First-principles data

Within rev-vdW-DF2, In3GaAl2Te6 (space group Cm) is found to have an enthalpy of formation of -0.32 eV atom⁻¹.